formula; symmetry; system; method; result
BaSr2MgSi2O8; No. 164; -; r2SCAN; calculated band gap 5.8 eV
(001) SbPO4 surface; No. 11; top layer Sb, then 2 O, from the bulk band edges; HSE06; electron affinity 1.4 eV